r2SCAN+rVV10 run on amorphous HfO₂ with 6.7 OH/nm², p-toluidine adsorbed, lateral cell area: 1.19 nm² (remark: one patch of a glass that a learned potential made) finished: minimum N(molecule)–Hf(surface) distance = 2.46 angstrom, minimum H(molecule)–O(surface) distance = 1.94 angstrom, Bader charge of the adsorbate = 0.05 e